1. one additional H atom incorporated in an amorphous Ta₂N matrix, in one simulation cell, at the highest saddle point of the most favorable long-range diffusion path, 1.82, 1.83 and 1.87 Å from neighboring Ta atoms: r2SCAN (remark: a learned potential made the glass) imaginary vibrational frequency of H in the fixed host (lowest of three modes) 652 cm⁻¹, vibrational frequency of H in the fixed host (middle of three modes) 1754 cm⁻¹, vibrational frequency of H in the fixed host (highest of three modes) 1807 cm⁻¹
2. one additional H atom incorporated in an amorphous Ni₅₀Zr₅₀ matrix, in one simulation cell, at the highest saddle point of the most favorable long-range diffusion path, 1.93, 1.96 and 1.97 Å from neighboring Zr atoms: r2SCAN (remark: a learned potential made the glass) imaginary vibrational frequency of H in the fixed host (lowest of three modes) 512 cm⁻¹, vibrational frequency of H in the fixed host (middle of three modes) 1456 cm⁻¹, vibrational frequency of H in the fixed host (highest of three modes) 1530 cm⁻¹